formula  space group  case  theory  remark  result  experiment
monoclinic Na2AlScTeSe3  C2/m, No. 12  -  hybrid DFT (HSE06)  -  harmonic mean of the directional hole effective masses 0.374 m_0; enthalpy of mixing ΔH_mix from the P2/m end members Na2AlScTe4 and Na2AlScSe4 25.44 meV/atom  -
orthorhombic Na2NiSe2  Cmc21, No. 36  -  TASK  -  harmonic mean of the directional hole effective masses 2.426 m_0  -
monoclinic HfZr4Se10  C2/m, No. 12  -  r2SCAN+D3(BJ)-ATM  -  harmonic mean of the directional hole effective masses 0.561 m_0  -
tetragonal AlGaGe4Sb2  I-4, No. 82  -  hybrid DFT (HSE06)  -  harmonic mean of the directional hole effective masses 0.071 m_0; enthalpy of mixing ΔH_mix from the I-42d end members GaGe2Sb and AlGe2Sb 0.807 meV/atom  -
monoclinic Cs2PbSbH  P21/m, No. 11  -  DFT (PBEsol)  doubtful: the gap is so narrow that the bands may be inverted  harmonic mean of the directional hole effective masses 0.498 m_0  -
trigonal Mn2NiO8  P-3, No. 147  -  LDA+U+SOC  doubtful  harmonic mean of the directional hole effective masses 1.995 m_0  -
monoclinic K4AuCuP2  C2/m, No. 12  -  DFT (PBEsol)  doubtful  harmonic mean of the directional hole effective masses 1.730 m_0  -
monoclinic InAl2As3  Cc, No. 9  -  DFT (PBEsol)  -  harmonic mean of the directional hole effective masses 0.172 m_0; Voigt–Reuss–Hill shear modulus 34.90 GPa; aggregate Young's modulus Y (VRH) 89.13 GPa; VRH Poisson's ratio 0.277; Vickers hardness (empirical model) 5.270 GPa  -
monoclinic CuSbSeTe  C2/m, No. 12  -  OFR2  doubtful  harmonic mean of the directional hole effective masses 0.469 m_0  -
rhombohedral Mg3HgTe3Se  R3m, No. 160  -  mBEEF  -  harmonic mean of the directional hole effective masses 0.362 m_0; enthalpy of mixing ΔH_mix from the P-43m end members Mg3HgTe4 and Mg3HgSe4 7.125 meV/atom  -
BaSr5O6  C2/m  -  SG4  doubtful  harmonic mean of the directional hole effective masses 1.125 m_0  -
Zn2SiGeP4  I-4  -  AK13  -  harmonic mean of the directional hole effective masses 0.383 m_0  -
rhombohedral Mg2Zn3Se2Te3  R3m, No. 160  -  DFT (r2SCAN)  -  harmonic mean of the directional hole effective masses 0.348 m_0  -
hexagonal BaPb2Br3I3  P-6, No. 174  -  DFT (PBEsol)  -  harmonic mean of the directional hole effective masses 0.680 m_0; Voigt–Reuss–Hill shear modulus 14.96 GPa; aggregate Young's modulus Y (VRH) 39.39 GPa; highest Γ-point phonon frequency of the simulation cell 132.1 cm⁻¹; VRH Poisson's ratio 0.317; vL (polycrystal) 2.890 km s⁻¹  -
LiGaSeS  I212121  -  MGGAC  -  harmonic mean of the directional hole effective masses 0.653 m_0; median ħω of optical transitions 7.278 eV  -
Al6PAs5  C2  -  vdW-DF-cx  -  harmonic mean of the directional hole effective masses 0.254 m_0  -
monoclinic SnSe  P21/m, No. 11  2D sheet, 1 monolayer  r2SCAN+rVV10  doubtful: the cells may differ in a second way, such as a distortion that only some of them made, so their differences needn't come from the stated change  harmonic mean of the directional hole effective masses 0.108 m_0  -
trigonal CaGeSeO6  P312, No. 149  -  DFT (r2SCAN)  doubtful  harmonic mean of the directional hole effective masses 5.796 m_0  -
triclinic Mg4As7P  P1, No. 1  -  GLLB-SC  doubtful  harmonic mean of the directional hole effective masses 0.999 m_0  -
tetragonal AlSb  P42/mnm, No. 136  -  DFT-LDA  -  harmonic mean of the directional hole effective masses 0.309 m_0  AlSb (F-43m): hole mass 0.39 m_e
cubic perovskite CsCaH3  -  -  DFT (r2SCAN)  -  harmonic mean of the directional hole effective masses 0.934 m_0; Voigt–Reuss–Hill shear modulus 20.78 GPa; aggregate Young's modulus Y (VRH) 48.82 GPa; elastic stiffness c11 52.33 GPa; elastic stiffness c12 11.33 GPa; elastic stiffness c44 20.97 GPa  -
Fr2MgF4  I4/mmm  -  HISS  doubtful  harmonic mean of the directional hole effective masses 1.773 m_0  -
GaAl2B2N5  Imm2  -  DFT (PBEsol)  doubtful  harmonic mean of the directional hole effective masses 0.687 m_0  -
monoclinic Cd2Zn4STe2Se3  Cm, No. 8  -  DFT (PBEsol)  -  harmonic mean of the directional hole effective masses 0.191 m_0; enthalpy of mixing ΔH_mix from the Cm end members Cd2Zn4STe5 and Cd2Zn4SSe5 3.791 meV/atom  -